When the reaction GaCl3(g) → GaCl2* + Cl* (dissociative adsorption; GaCl2 goes to the As atom and Cl to the Al atom) at two bonded surface atoms (bare Al and bare As) on bare (110) face of AlAs (1.36 nm² supercell) is calculated with HSE06-D3(BJ)//r2SCAN+rVV10 (remark: r2SCAN+rVV10 missed its lab check on barriers; other bonds change too; the saddle may be that of another motion), the backward energy barrier is 0.25 eV. We ran DD-PBE0 on HSE06 geometries on the La$_{\mathrm{Al}}$-Zr$_{\mathrm{Al}}$ associate in alpha-alumina in R$\bar{3}$c, No. 167 (charge +2, spin 1/2, about C1 symmetry, nucleus: Zr with 6 O at 2.00 to 2.10 Å, part of the defect, 5.41 Å from the atom with the most spin) and found that its e²qQ/h (⁹¹Zr) is -29.7 MHz and its spin density integrated over the atom's Voronoi cell is 0.000 electrons. When a Ga atom (with a share of the trapped electrons; neighbours O at 1.90, 1.91, 2.13 and 2.14 Å; nearest metal Ga at 2.38 Å; 4.44 Å from the defect) at interstitial H (charge -1; as a hydroxyl; nearest metals Ga at 2.3 Å, Ga at 2.4 Å, Ga at 2.6 Å, Ga at 2.7 Å and Zn at 3.1 Å) in amorphous Ga-Zn oxide (Ga:Zn = 5:1) is calculated with r2SCAN (remark: a learned potential made the glass; metals trap two of the electrons), the increase in s-electron count within the atomic sphere relative to the same atom without the defect is 0.08. We ran HSE06 on the F$_{\mathrm{i}}$-F$_{\mathrm{i}}$ associate in germanium (Ge) (at the measured lattice, charge 0, C2h symmetry, local vibrational mode: the 3rd highest of 4, shared by the defect's F and F) (remark: the cell may be too small) and found that its ω$_{harm}$ (64-site cell, 1 k-point) is 345 cm-1. When the band of the umbrella of CH3 bonded to N (one mode per cell) at the reacting site before the step SiMe3* → SiMe2* + Me* (earlier: SiMe3(NMe2) dissociates at its bond to NMe2) on bare Al(111) surface (cell area 1.1 nm²) is calculated with rev-vdW-DF2 (remark: such values missed their lab check in r2SCAN+rVV10), the band position (harmonic approximation) is 1373 cm-1. When Hf$_{\mathrm{Zr}}$ in zirconium carbide (ZrC) in Fm$\bar{3}$m, No. 225 is calculated with optB86b-vdW on r2SCAN geometries (remark: not checked against measurements), the Hf impurity formation energy, referenced to bulk Hf and bulk Zr is -0.10 eV. We ran r2SCAN on a Si vacancy holding 2 added H near the interface of SiO$_{2}$ on Si$_{0.75}$Ge$_{0.25}$(001) with the in-plane lattice of Si (3.5 Å from interface 1 on the Si$_{0.75}$Ge$_{0.25}$ side) (remark: one site in one model; a nearby site is lower; a lower state of another sort isn't counted; not checked against measurements) and found that its energy required to remove 2 H as free atoms, with the charge staying at -2 is 5.83 eV and its energy released on binding 2 free H atoms, E$_{F}$ = E$_{CBM}$ of Si$_{0.75}$Ge$_{0.25}$ is 5.99 eV. We ran ωB97M-V//ωB97X-D3(BJ) on gaseous LaCl3(NCMe) (name: (acetonitrile)trichlorolanthanum) and found that its N 2p character of the added electron's orbital after structural rearrangement of the anion is 38 %, its C 2p character of the added electron's orbital after structural rearrangement of the anion is 27 %, its La 5d character of the added electron's orbital after structural rearrangement of the anion is 9 %, its C 2s character of the added electron's orbital after structural rearrangement of the anion is 8 %, its part of the additional electron's orbital in the structurally rearranged anion not attributable to the isolated atoms' occupied shells is 9 % and its ⟨r²⟩^(1/2) of the extra electron's orbital in the rearranged anion is 1.8 Å. We ran RPBE on rescaled r2SCAN geometries on S bound to the Si vacancy in pentatitanium trisilicide (Ti$_{5}$Si$_{3}$) in P6$_{3}$/mcm, No. 193 (S with 9 Ti and 2 Si neighbors) (remark: not checked against measurements) and found that its interstitial S–vacancy binding energy without zero-point correction (positive = attractive) is 1.52 eV and its energy released when the vacancy captures an interstitial S atom (positive if exothermic, with r²SCAN zero-point correction) is 1.53 eV. When Sn on Zn's site in ZnTe in F-43m (net spin 0 μB at charge +2 and 1 μB at charge +1) is calculated with HISS, the configuration-coordinate difference ΔQ between the q = +2 and q = +1 equilibrium geometries is 3.38 amu^½ Å and the largest shift in atomic position between the relaxed +2 and +1 charge states is 0.13 Å. We ran r2SCAN on wurtzite CdS (P63mc) with Cl on 6.25% of the S sites (1.2×10²¹ cm⁻³) (periodic array of neutral dopants, at the undoped r2SCAN+rVV10 lattice, no spin-orbit coupling) (remark: not checked against measurements) and found that its valence-band shift ΔE$_{v}$ relative to the undoped crystal, aligned at the host cores is -0.045 eV, its Bloch character retained by the valence band edge is 86 %, its projection of the VBM state onto Cl is 0.3 %, its E$_{C}$(doped) − E$_{C}$(undoped) with the host cores aligned is -0.149 eV, its CBM spectral weight is 98 % and its CBM weight on Cl is 2.3 %. We ran RPBE ΔSCF on r2SCAN+rVV10 geometries on a surface Ta atom (bonded to 10 Ta, and to O of the adsorbate; 0.1 Å above the adsorbate-free surface's top heavy atom; one of 2 alike) beside reacted OH (split into O (on Ta) and H (on Ta)) on pristine Ta(110) (adsorbed at a surface density of 0.81 × 10¹⁴ per cm²) (remark: other products may be lower) and found that its binding energy of the Ta 4f7/2 photoemission line (zero at the Fermi level, calibrated using one measured line) is 22.23 eV and its Ta 4f7/2 binding energy shift relative to the substrate peak is 0.67 eV. We ran HSE06 ΔSCF on a Ga atom (bonded to 2 O at 1.78 to 2.12 Å and 2 N at 1.93 to 1.94 Å; 2.1 Å from the defect's centre; 0.6 Å into the GaN from the interface) at an N vacancy (charge +1; 0.6 Å into the GaN from the interface) in a stack of SiO$_{2}$ layer on the (1$\bar{1}$00) surface of GaN (remark: atoms' shifts narrowly missed their lab check; one small model of the interface; atoms move off their sites) and found that its Ga 2p CLS vs. the mean BE in the defect-free GaN interior is 1.24 eV. We ran r2SCAN on an O atom (bonded to 4 Zn; 3.15 Å from the defect) at interstitial H (charge -1; as a hydroxyl; nearest metals Zn at 2.4 Å, Zn at 2.4 Å, Zn at 2.4 Å, Zn at 2.7 Å and Ga at 2.9 Å) in amorphous Ga-Zn mixed oxide with a molar Ga-to-Zn ratio of 1:2 (remark: not checked against measurements; a learned potential made the glass; it may ionize in a larger cell; metals trap two of the electrons, and in HSE06 such forms are almost never as stable as charge +1; includes a lasting rearrangement of the glass; without the cell's charged background, about 0.2 eV higher per unit of positive charge; with the core hole its sign may differ) and found that its initial-state chemical shift of the O 1s binding energy from its mean in the defect-free film is -0.26 eV and its ΔE$_{B}$(O 1s, initial state) with respect to the same site in the defect-free cell is -0.44 eV. We ran r2SCAN on cleavage on the (10-10) plane of SiC in P63mc (6H polytype, a cut that shares one atomic plane's atoms between the two sides, with Si and C outermost on both sides) (remark: this cut was chosen for its relaxed work, and a flat one may break fewer bonds; on a k-mesh that may miss the band edges) and found that its calculated E$_{g}$ with the two halves rigidly pulled apart by 1.05 Å is 0.86 eV, its calculated E$_{g}$ with the two halves rigidly pulled apart by 1.4 Å is 0.34 eV, its calculated E$_{g}$ with the two halves rigidly pulled apart by 1.9 Å is 0.23 eV, its calculated E$_{g}$ with the two halves rigidly pulled apart by 2.6 Å is 0.09 eV and its calculated E$_{g}$ with the two halves rigidly pulled apart by 3.6 Å is 0.24 eV. We ran RPBE//rev-vdW-DF2 on the reaction N2H4* → NH2NH* + H* on Ru(10-15) precovered with 8.9 NH per nm² (1.35 nm² cell) (remark: any barrier to entering the layer is left out) and found that its transition-state level on the energy profile, with the gas-phase reactant as zero is 1.04 eV. We ran DD-r2SCAN on C on N's site next to Mg on Al's site in wurtzite AlN in P63mc (in its lowest form at each charge) (remark: not checked against measurements) and found that its lowest principal value of the elastic dipole tensor for q = -1, E$_{F}$ = E$_{VBM}$ (positive = expansive) is 0.8 eV, its intermediate principal value of the elastic dipole tensor (positive = expansive) for charge state -1, Fermi level at the VBM is 18.7 eV and its most positive principal value of the elastic dipole tensor for charge state -1, Fermi level pinned at the VBM (positive for an expansive defect) is 18.7 eV. When an ordered monolayer of the phosphonic acid C10H6F17O3P (R-PO(OH)2 → RPO3H* + H*, R = 1H,1H,2H,2H-perfluorodecyl, H* on a surface anion) on bare monoclinic ZrO2(001) (2.48 molecules per nm², 2 per cell) is calculated with rev-vdW-DF2 (remark: protons moved, so the layer isn't quite the equation's product; includes a rearrangement of the surface), the no. of gauche bonds in tails is 0 per cell, the mean molecule–substrate bond count is 4 per molecule and the average distance from the adsorbate's O to the surface Zr atoms it is bonded to is 2.27 Å. When an O atom (bonded to 2 Ga and 1 Zn; to 2 Ga and 2 Zn without the defect; 2.52 Å from the defect) at interstitial H (charge -1; as H on metal; nearest metals Ga at 1.6 Å, Zn at 1.8 Å, Ga at 3.0 Å, Ga at 3.1 Å and Ga at 3.2 Å) in amorphous Ga-Zn mixed oxide with a molar Ga-to-Zn ratio of 2:1 is calculated with r2SCAN (remark: such values missed their lab check; a learned potential made the glass; usually not the lowest form at this charge; includes a lasting rearrangement of the glass), the ¹⁷O NMR quadrupolar coupling parameter C_Q is 3.59 MHz and the EFG tensor asymmetry is 0.47. When an individual Rh atom on the (100) surface of Au is calculated with PBEsol (remark: the same calculation in r2SCAN+rVV10 missed its lab check on metal adatoms; the adatom is metastable, as it's lower once it enters or rearranges the surface; functionals disagree on its spin), the E$_{ad}$, free-atom reference (negative for exothermic adsorption) is -4.697 eV. When the hydrogen interstitial (H_i) in the vicinity of the interface between HfO$_{2}$/SiO$_{2}$ and Si$_{0.75}$Ge$_{0.25}$(001) coherently strained to silicon (depth 1.3 Å into a-SiO$_{2}$ above interface 1, the upper Si$_{0.75}$Ge$_{0.25}$(001) face, Si coordination 1 at charge +1 and 1 at charge -1) is calculated with HSE06 (remark: one site in one model; its rebonding leaves an atom further out short of a bond), the total spin magnetic moment (q = +1) is 0.00 μB, the shortest bond distance from the H atom, to a neighbouring Si, charge state +1 is 1.474 Å and the q$_{IAO}$(H), charge state +1 is -0.14 e. We ran HSE06 on r2SCAN geometries on an In atom (neighbours O at 2.08, 2.08, 2.10, 2.22 and 2.38 Å; nearest metal Zn at 3.00 Å; 2.56 Å from the defect) at an O vacancy (charge +2; the missing O was bonded to 1 In, 1 Ga and 2 Zn; nearest metals Zn at 2.1 Å, Zn at 2.3 Å, Ga at 2.3 Å, In at 2.6 Å and Ga at 2.9 Å) in a-InGaZnO (In:Ga:Zn = 1:1:4) (remark: such values missed their lab check, which had only other elements; a learned potential made the glass) and found that its C_Q(¹¹⁵In) is 344 MHz and its EFG tensor asymmetry is 0.34. When an isolated W atom on 2×1-reconstructed Si(100) with each dimer atom capped by one H (any adsorbate–surface reaction included) is calculated with r2SCAN+rVV10 (remark: this method missed its lab check; an atom lies within the surface; it reacts with the surface, and a lower structure may well be missing), the atomic binding energy to the surface, referenced to the atom in vacuum (positive if bound) is 4.90 eV. We ran rev-vdW-DF2//r2SCAN+rVV10 on BCl$_{3}$ on GaAs(110) with full OH coverage of the top Ga atoms and full H coverage of the top As atoms (one per atom) (intact molecule, surface coverage 0.74 nm^-2) (remark: not checked against measurements; the surface is metastable, as it has a lower form; at best metastable, as a reacted form is lower in r2SCAN+rVV10) and found that its binding energy to the surface (negative if bound) is -1.64 eV.